Calculated properties

We ran r²SCAN + SOC on electrons in cubic CsCdCl3 (Pm-3m) and found that its S at carrier concentration 1e+18 cm⁻³ and T = 900 K is -471 μV/K, its S at carrier concentration 1e+19 cm⁻³ and T = 900 K is -277 μV/K and its S at carrier concentration 1e+20 cm⁻³ and T = 900 K is -110 μV/K. We ran HSE06 + SOC on conduction electrons in orthorhombic SrAg2SnSe4 (#23) and found that its S at carrier concentration 1e+18 cm⁻³ and T = 900 K is -333 μV/K, its S at carrier concentration 1e+19 cm⁻³ and T = 900 K is -289 μV/K, its S at carrier concentration 1e+20 cm⁻³ and T = 900 K is -140 μV/K and its S at carrier concentration 1e+21 cm⁻³ and T = 900 K is -86 μV/K. When hole-type charge carriers in half-Heusler niobium iron antimonide is calculated with HSE06 + SOC, the S at carrier concentration 1e+18 cm⁻³ and T = 900 K is 768 μV/K, the S at carrier concentration 1e+19 cm⁻³ and T = 900 K is 607 μV/K, the S at carrier concentration 1e+20 cm⁻³ and T = 900 K is 410 μV/K and the S at carrier concentration 1e+21 cm⁻³ and T = 900 K is 220 μV/K. We ran r²SCAN + SOC on hole-type charge carriers in alpha-zirconium sulfate (remark: The holes are so heavy that they may hop rather than move in bands, which the calculation assumes) and found that its S at carrier concentration 1e+18 cm⁻³ and T = 900 K is 868 μV/K, its S at carrier concentration 1e+19 cm⁻³ and T = 900 K is 670 μV/K, its S at carrier concentration 1e+20 cm⁻³ and T = 900 K is 472 μV/K and its S at carrier concentration 1e+21 cm⁻³ and T = 900 K is 273 μV/K.